Simulation summary

Task: estimate the r²SCAN+rVV10 result for a shorted capacitor of wurtzite Al0.67Sc0.33N (0001) on Mo(110) and under Ti-ended TiN(111) (8 cation planes thick, ordered alloy with zigzag chains of the rarer cation, bcc Mo and rock-salt TiN strained to fit the film, abrupt single-domain model, polarized away from the top interface, at the interface that the polarization points toward) (remark: not checked against measurements; the top electrode is strained by up to 5.6%).
Answer: interfacial N–Mo contact density (N in the film, Mo in the electrode) 1.2 per nm², minimum N(film)–Mo(electrode) interatomic distance d_min 2.64 Å, average N(film)–Mo(electrode) bond length 2.64 Å, interfacial Al–Mo contact density (Al in the film, Mo in the electrode) 19.3 per nm², minimum Al(film)–Mo(electrode) interatomic distance d_min 2.74 Å and average Al(film)–Mo(electrode) bond length 3.01 Å